Fe13In2Ga in Amm2 was studied in PET-OMat-S (machine-learned potential), where its enthalpy of formation equals 0.09 eV/atom.